Ga5 In1 N5 Sb1 (#156), arsenic atom occupying a nitrogen lattice site (AsN) (site 3 of 5), 1 out of 15
functional: SOGGA
electronic density of states near the Fermi level (within about 0.4 eV): 0.127 states/eV per atom

B8 Sc1 V3 (#191), neutral scandium vacancy (Vac<sub>Sc</sub>), supercell of 48 atoms
functional: optB86b-vdW
electronic density of states near the Fermi level (within about 0.4 eV): 0.319 states/eV per atom

Al6 Ga1 Hf4 Zn5 (#8), far configuration
functional: r²SCAN+SOC
remark: doubtful: the average over energy may be far from the value at the Fermi level itself, and can even change the other way
electronic density of states near the Fermi level (within about 0.4 eV): 0.258 states/eV per atom

Au1 In4 Pd5 (#123), lithium atom occupying a gold lattice site (LiAu), 1 out of 4
functional: DFT (r2SCAN)
electronic density of states near the Fermi level (within about 0.4 eV): 0.317 states/eV per atom